DFT results

crystal  space group  theory  result  observed
ordered Ta0.375Nb0.625N  P-6m2, no. 187  HSE06 hybrid DFT  near-Fermi-level density of states (DOS, window half-width ≈ 0.4 eV) 0.140 states/eV per atom  -
Li2MnSnSe4  I-4, no. 82  DFT (PBEsol)  computed maximum gap around the Fermi energy 1.081 eV; computed gap between the highest occupied and lowest unoccupied levels 1.081 eV  Li2MnSnSe4 (orthorhombic): band gap 2.03 eV
NaSr2Ta3O9  P-3m1  WC  near-Fermi-level density of states (DOS, window half-width ≈ 0.4 eV) 0.185 states/eV per atom  -
Cu2CdSiS3Se  Cm, no. 8  DFT (PBEsol)  V/N 19.4 Å^3/atom  -